Simulation summary

Formula, Space group, System, Method, Remark, Result
gas-phase dissociative electron attachment e⁻ + GaMe2Cl → GaMe2⁻ + Cl, -, -, PBE0-D3(BJ)//ωB97X-D3(BJ), not checked against measurements, thermochemical threshold energy at 0 K 3.78 eV
4H-SiC, -, "Ni_i center, μ_tot(q = +1) = 1 μB, μ_tot(q = 0) = 0 μB", HSE06, "the carrier changes its orbital on the way; such barriers missed their lab check, and real ones can be far lower", classical capture barrier from the configuration-coordinate curves (electron capture at charge +1) 2.42 eV; Marcus capture barrier (hole capture at charge 0) 0.05 eV
wurtzite ZnO, P63mc, "Sn on Zn's site, charge +2, no free-carrier scattering, averaged over directions", r2SCAN + T-matrix and Boltzmann transport, this method missed its lab check on dopants that give free carriers; the defect's scattering is probably a little low; the change in the bonds probably reaches beyond the atoms calculated, threshold defect concentration (lowering the lattice thermal conductivity at 300 K by 10%) 1.8e+19 cm⁻³; threshold defect concentration (lowering the lattice thermal conductivity at 300 K by 50%) 2.7e+20 cm⁻³
"H-passivated Ge(100)-(2×1), each dimer atom bonded to one H", -, "reaction Ge-H* + TiCl4 → Ge-TiCl3* + HCl (ligand exchange on a hydrogen-ended surface), 1.28 nm² supercell", transition-state theory on HSE06-D3(BJ)//r2SCAN+rVV10 with a ωB97M-V cluster correction, not checked against measurements, "log10 of the rate constant of crossing the barrier in s⁻¹ (from the adsorbed state, 300 °C) 0.0; log10 of the rate constant of crossing the barrier in s⁻¹ (from the adsorbed state, 400 °C) 1.9"
"amorphous Si3N4 with 4.3 NH2 and 4.3 NH per nm², carrying the product of Mo(CO)6 → Mo(CO)5* + CO", -, "reaction Mo(CO)5* + H2 → Mo(CO)5(H2) (which leaves the surface), surface cell area 1.16 nm²", HSE06-D3(BJ)//r2SCAN+rVV10, not checked against measurements; its edge-sharing tetrahedra may be unusually reactive; one patch of a glass that a learned potential made; the slab has a lower form, activation barrier (from the adsorbed state) 1.02 eV; transition-state energy (relative to the separated reactants) 0.90 eV; reaction energy (from the separated reactants to the adsorbed products) 0.50 eV; reaction energy (from the separated reactants to the separated products) 1.27 eV; desorption energy of the gaseous product 0.78 eV
clean (101)-oriented anatase-type TiO2 surface, -, "surface Ti atom (bonded to 7 O; 1.4 Å below the adsorbate-free surface's top heavy atom) beside reacted F2 (split into 2 × F (on Ti)), coverage 0.86 × 10¹⁴ cm⁻²", PBEsol ΔSCF on r2SCAN+rVV10 geometries, "its lab check passed, but had no case like this; its calibration, in a metal, may not carry over; other products may be lower; less sure for a transition metal in a compound", "core-level Ti 2p3/2 binding energy (from the vacuum level of the adsorbate-free surface, calibrated to one measured line) 463.12 eV"
clean (100) surface of TiN, -, "reaction MoCl5 → MoCl5* (between the inhibitors) at a full inhibitor layer of methanethiol (bound by MeSH → CH3S* + ½ H2; 6.2 per nm²), less one molecule per cell,, surface cell area 1.78 nm²", optB88-vdW//r2SCAN+rVV10, not checked against measurements; the top may be a constrained point on the way into the layer, transition-state energy (relative to the separated reactants) -1.28 eV
Pt2Al3, P-3m1, "Vac_Al center, site symmetry -3m., multiplicity 1", RPBE + dilute-defect thermodynamics, the same calculation in r2SCAN missed its lab check on diffusion in compounds, effective (Arrhenius) formation energy at 300 °C (stoichiometric crystal) 1.46 eV; effective (Arrhenius) formation energy at 300 °C (0.2 at.% excess Al) 2.11 eV; effective (Arrhenius) formation energy at 300 °C (0.2 at.% excess Pt) 0.55 eV
"thermal Ru ALD recipe on Ru(0001) with a Ru(C6H6)(CHD) dose, then a dose of O3, then one of H2", -, "doses: 10 Pa for 2 s then 100 Pa for 10 s then 100 Pa for 10 s, with 5 s purges, chd: 1,3-cyclohexadiene", a mean-field microkinetic model on rev-vdW-DF2 (worse than guessing on published processes), "this model missed its lab check; depends on steps whose barriers are unknown; the model has no sink for the precursor's carbon, so any that stays limits growth; rests on which adsorbates are assumed to crowd each other; the precursor may go on decomposing, so the real window may end far lower; the film may be impure", lowest temperature of the ALD window (scanned from 50 to 400 °C) 175 °C
gas-phase reaction SiH3(NEt2) → SiH4 + EtN=CHMe, -, -, ωB97M(2)//PBE0-D3(BJ), not checked against measurements, activation enthalpy at 298 K (one step) 303.5 kJ/mol
amorphous 1:3:2 indium-gallium-zinc oxide, -, "In atom (with a share of the trapped electrons; neighbours O at 2.14 and 2.43 Å; nearest metal Ga at 3.01 Å; 2.57 Å from the defect) at interstitial H (charge -1; as a hydroxyl; nearest metals Ga at 2.4 Å, Ga at 2.4 Å, In at 2.6 Å, In at 2.6 Å and Ga at 3.0 Å)", r2SCAN, "such values missed their lab check, which had only other elements; a learned potential made the glass; it may ionize in a larger cell; metals trap two of the electrons, and in HSE06 such forms are almost never as stable as charge +1", quadrupole coupling C_Q of ¹¹⁵In -350 MHz; field-gradient asymmetry η 0.64
interstitial H atom near the interface of a Si4O5N2 layer on Si(001), -, "d = 2.5 Å into Si from interface 2, 2-fold Si coordination for q = +1, 1-fold for q = -1", HSE06, one site in one model; shallow levels aren't counted; its depth differs with its charge, stable charge with the Fermi level at the VBM of Si 1 e; stable charge with the Fermi level at the CBM of Si -1 e